Calculations on a surface N atom (bonded to 2 Si, and to B of the adsorbate; 0.2 Å below the adsorbate-free surface's top heavy atom) beside reacted BF3 (split into BF2 (on N and Si) and F (on Si)) on clean (0001) surface of β-Si3N4 (coverage = 0.67/nm2) with r2SCAN+rVV10 (remark: the surface is metastable, as it has a lower form; other products may be lower) yield a distance from N to its nearest bonded Si neighbour of 1.76 Å, a maximum bond distance r_max(N–Si) of 1.78 Å and a surface–adsorbate N–B bond length of 1.39 Å.